Calculations on PtCuAl<sub>3</sub> [P2<sub>1</sub>/m] with r2SCAN yield a CIE 1976 lightness of 78, a redness (a*) of 2, a CIE b* of -1 and a CIELAB chroma of 2. With r2SCAN, we obtain for NdPt<sub>2</sub>B [P6<sub>2</sub>22] a CIE 1976 lightness of 73, a redness (a*) of 7, a CIE b* of 1 and a CIELAB chroma of 7. Calculations on SrCaZn<sub>10</sub> [Pmmm] with r2SCAN yield a CIE 1976 lightness of 84, a redness (a*) of -2, a CIE b* of -2 and a CIELAB chroma of 3. With r2SCAN, we obtain for PtZnBi [F-43m] a CIE 1976 lightness of 77, a redness (a*) of 0.00, a CIE b* of -3 and a CIELAB chroma of 3. Calculations on Cu2Au3Al2 [Immm] with r2SCAN yield a CIE 1976 lightness of 83, a redness (a*) of 0.00, a CIE b* of 1 and a CIELAB chroma of 1. With r2SCAN, we obtain for Zr5Pb3S [P63/mcm] a CIE 1976 lightness of 74, a redness (a*) of 1, a CIE b* of 1 and a CIELAB chroma of 1. With r2SCAN, we obtain for PtCu [P-6m2] a CIE 1976 lightness of 82, a redness (a*) of 2, a CIE b* of 2 and a CIELAB chroma of 3. Calculations on BaY<sub>2</sub>Ni<sub>4</sub>Ga<sub>2</sub> [C2/m] with r2SCAN yield a CIE 1976 lightness of 78, a redness (a*) of 0.00, a CIE b* of 2 and a CIELAB chroma of 2. With r2SCAN, we obtain for ScPdZn<sub>2</sub> [Fm-3m] a CIE 1976 lightness of 77, a redness (a*) of 7, a CIE b* of 17 and a CIELAB chroma of 18. Calculations on Pt<sub>2</sub>NiSn [I4/mmm] with r2SCAN yield a CIE 1976 lightness of 80, a redness (a*) of -1, a CIE b* of 7 and a CIELAB chroma of 7. Calculations on YRuSn<sub>2</sub> [Cmcm] with r2SCAN yield a CIE 1976 lightness of 74, a redness (a*) of -1, a CIE b* of -2 and a CIELAB chroma of 2. With r2SCAN+rVV10, we obtain for CaLa<sub>2</sub>SnN [P4/mmm] a CIE 1976 lightness of 68, a redness (a*) of 1, a CIE b* of -5 and a CIELAB chroma of 5. Calculations on Zr8Ge2C3N3 [P-3m1] with r2SCAN yield a CIE 1976 lightness of 81, a redness (a*) of -3, a CIE b* of 8 and a CIELAB chroma of 9. With r2SCAN, we obtain for Ca<sub>2</sub>Cu<sub>3</sub>Si<sub>5</sub> [Ibam] a CIE 1976 lightness of 77, a redness (a*) of 0.00, a CIE b* of -1 and a CIELAB chroma of 1. Calculations on Ca<sub>2</sub>Ni<sub>3</sub>GaAs<sub>4</sub> [P-4m2] with r2SCAN yield a CIE 1976 lightness of 68, a redness (a*) of 6, a CIE b* of -4 and a CIELAB chroma of 7. With r2SCAN, we obtain for TiCu3Zn [Cmcm] a CIE 1976 lightness of 75, a redness (a*) of 2, a CIE b* of 6 and a CIELAB chroma of 6. Calculations on HgCd<sub>4</sub>Po<sub>5</sub> [R3m] with r2SCAN+rVV10 yield a CIE 1976 lightness of 68, a redness (a*) of -1, a CIE b* of 8 and a CIELAB chroma of 8. With r2SCAN, we obtain for Mg<sub>5</sub>WIr<sub>6</sub> [Immm] a CIE 1976 lightness of 78, a redness (a*) of -1, a CIE b* of 0.00 and a CIELAB chroma of 2. Calculations on Ca2Pt6GaB [R-3m] with r2SCAN yield a CIE 1976 lightness of 79, a redness (a*) of -1, a CIE b* of -1 and a CIELAB chroma of 1. With r2SCAN, we obtain for Ag<sub>2</sub>Au<sub>7</sub>Al<sub>2</sub> [Imm2] a CIE 1976 lightness of 89, a redness (a*) of -2, a CIE b* of 8 and a CIELAB chroma of 8. With r2SCAN+rVV10, we obtain for AuSnS<sub>2</sub> [R-3m] a CIE 1976 lightness of 61, a redness (a*) of 1, a CIE b* of 7 and a CIELAB chroma of 7. With r2SCAN, we obtain for Zr2Pt2Ga [C2/c] a CIE 1976 lightness of 77, a redness (a*) of 3, a CIE b* of 4 and a CIELAB chroma of 5. Calculations on Sc<sub>3</sub>Mg<sub>2</sub>Zr [P4/mmm] with r2SCAN yield a CIE 1976 lightness of 78, a redness (a*) of 4, a CIE b* of 1 and a CIELAB chroma of 4. With r2SCAN, we obtain for BaNi<sub>2</sub>In<sub>2</sub> [P4/nmm] a CIE 1976 lightness of 80, a redness (a*) of 0.00, a CIE b* of 6 and a CIELAB chroma of 6.